{"compound": "aluminum–technetium neutral-atom pair in isolation", "system": "lowest state identified, atoms colliding head-on, vs. initial relative kinetic energy", "method": "scalar-relativistic MP2", "remark": "not checked against measurements", "minimum interatomic separation R_min in a collision at 3000 eV [Å]": 0.3421}